First-principles data

* gas-phase dissociative electron attachment e⁻ + In(MeCp)Me → InMe + MeCp⁻: ωB97M-V//ωB97X-D3(BJ) (remark: not checked against measurements) thermochemical threshold energy at 0 K -0.52 eV
* I⁻ + FeI(CO)$_{2}$⁺ ion-pair channel of gas-phase FeI$_{2}$(CO)$_{2}$ under electron impact: ωB97M-V//ωB97X-D3(BJ) (remark: not checked against measurements; a ground state's spin is unsure) thermochemical threshold energy at 0 K 6.84 eV
* gas-phase dissociative ionization e⁻ + HfCl3(dmp) → HfCl2(dmp) + Cl⁺ + 2 e⁻, dmp: 3-dimethylaminopropyl: r²SCAN-D4//ωB97X-D3(BJ) (remark: not checked against measurements) thermochemical threshold energy at 0 K 18.36 eV
* gas-phase dissociative ionization e⁻ + BF3(NCMe) → BF2(NCMe)⁺ + F + 2 e⁻, NCMe: acetonitrile: CCSD(T)//ωB97X-D3(BJ) (remark: not checked against measurements) thermochemical threshold energy at 0 K 12.39 eV